Simulation summary

compound; symmetry; case; functional; result
CrRu2Ir6; C2/m; +0.8% biaxial strain in the (001) plane; hybrid DFT (HSE06); density of states within about 0.2 eV of the Fermi level 0.669 states/eV per atom
BaLa3Te4; Cmmm; -; AM05; density of states within about 0.2 eV of the Fermi level 0.599 states/eV per atom
Co3Pd2Si5; P4/mmm; on the lattice of Co3Ni2Si5; DFT (LDA); density of states within about 0.2 eV of the Fermi level 0.616 states/eV per atom
ScPbSe3; Cmc2_1; -; rev-vdW-DF2; density of states within about 0.2 eV of the Fermi level 0.426 states/eV per atom
AlAsS2; P2/c; at 3 GPa; vdW-DF3-opt2; density of states within about 0.2 eV of the Fermi level 0.162 states/eV per atom
Mn2CrSiS6; R3; -; DFT (PBEsol); "density of states within about 0.2 eV of the Fermi level 0.430 states/eV per atom; spin polarisation near the Fermi level -98.58 %; largest spin moment on one atom 2.394 μB"
Ni2Ag2In5Bi; P3m1; -; rSCAN; density of states within about 0.2 eV of the Fermi level 0.458 states/eV per atom
molybdenum diarsenide (MoAs2); Cmc2_1; +1% biaxial strain in the (001) plane; AM05; density of states within about 0.2 eV of the Fermi level 0.212 states/eV per atom
Nb5Au2; I4/mmm; -; r²SCAN-L; density of states within about 0.2 eV of the Fermi level 0.974 states/eV per atom
ScTiAg4; P4/mmm; on the lattice of ScTiCu4; DFT (PBEsol); "density of states within about 0.2 eV of the Fermi level 0.383 states/eV per atom; spin polarisation near the Fermi level 14.72 %; largest spin moment on one atom 0.275 μB"
ditantalum carbide (Ta2C); I4/mcm; -; hybrid DFT (HSE06); density of states within about 0.2 eV of the Fermi level 0.371 states/eV per atom
TiMo2Se6; P3m1; -; HSE06+D3(BJ); density of states within about 0.2 eV of the Fermi level 0.078 states/eV per atom